Simulation summary

PBEsol run on MoCr₇ in I4/mmm, no. 139, +1% (001) biaxial strain finished: lowest optical phonon at the zone centre (negative if imaginary) = 167.3 cm⁻¹